DFT results

C₁₃H₁₈ClNO₂ (space group P1̄, triclinic) | r2SCAN+rVV10 | nearest neighbours (H–N) 1.03 Å | nearest neighbours (C–H) 1.08 Å | nearest neighbours (C–O) 1.26 Å | nearest neighbours (C–C) 1.34 Å | nearest neighbours (C–Cl) 1.74 Å
C2H6OS (space group P21/c) | r2SCAN+rVV10 | nearest neighbours (C–H) 1.09 Å | nearest neighbours (O–S) 1.51 Å
Ag3ZnAl2 (space group Pmmn) | r2SCAN | nearest neighbours (Ag–Al) 2.73 Å | nearest neighbours (Ag–Zn) 2.76 Å
CaMnB₂O₅ (space group P2₁/c, monoclinic) | r2SCAN+U | nearest neighbours (B–O) 1.35 Å | nearest neighbours (Mn–O) 2.14 Å | nearest neighbours (Ca–O) 2.34 Å
Rb₂PbUO₆ (rubidium lead uranium oxide) (space group Fm3̄m, cubic) | r2SCAN | nearest neighbours (U–O) 2.08 Å | nearest neighbours (Pb–O) 2.20 Å | nearest neighbours (Rb–O) 3.03 Å
K₃Be₂Cl₈ (potassium beryllium chloride) (space group R3̄m, rhombohedral) | r2SCAN+rVV10 | nearest neighbours (Be–Cl) 2.01 Å | nearest neighbours (K–Cl) 3.06 Å
Sc₃Ge (scandium germanide) (space group P4₂/n, tetragonal) | r2SCAN | nearest neighbours (Sc–Ge) 2.78 Å
Pd-Ag compound Pd₃Ag (space group Cmmm, orthorhombic) | r2SCAN | nearest neighbours (Ag–Ag) 2.77 Å | nearest neighbours (Pd–Pd) 2.77 Å
Fr₂YbAgCl₆ (francium ytterbium silver chloride) (space group Fm3̄m, cubic) | r2SCAN+rVV10 | nearest neighbours (Yb–Cl) 2.60 Å | nearest neighbours (Ag–Cl) 2.69 Å | nearest neighbours (Fr–Cl) 3.74 Å
PdCu₁₄Ge (palladium copper germanide) (space group Amm2, orthorhombic) | r2SCAN | nearest neighbours (Cu–Cu) 2.50 Å | nearest neighbours (Pd–Ge) 2.54 Å
P₁₁I₃ (space group Cm, monoclinic) | r2SCAN+rVV10 | nearest neighbours (P–P) 2.19 Å | nearest neighbours (P–I) 2.46 Å
Fr₄Pb₃Cl₁₀ (francium lead chloride) (space group I4/mmm, tetragonal) | r2SCAN+rVV10 | nearest neighbours (Pb–Cl) 2.81 Å | nearest neighbours (Fr–Cl) 3.45 Å
Li2TlBr3 (space group P-4m2) | r2SCAN+rVV10 | nearest neighbours (Li–Br) 2.50 Å | nearest neighbours (Tl–Br) 3.43 Å
Ti-Cr-Fe compound TiCrFe (space group Amm2, orthorhombic) | r2SCAN | nearest neighbours (Cr–Cr) 2.34 Å | nearest neighbours (Cr–Fe) 2.37 Å | nearest neighbours (Fe–Fe) 2.37 Å | nearest neighbours (Ti–Cr) 2.75 Å | nearest neighbours (Ti–Fe) 2.77 Å
C₁₃H₁₆O₄S (space group P2₁, monoclinic) | r2SCAN+rVV10 | nearest neighbours (C–H) 1.08 Å | nearest neighbours (C–C) 1.34 Å | nearest neighbours (C–O) 1.40 Å | nearest neighbours (O–S) 1.45 Å
PdAlO₂ (palladium aluminum oxide) (space group R3̄m, rhombohedral) | r2SCAN | nearest neighbours (Al–O) 1.89 Å | nearest neighbours (Pd–O) 2.03 Å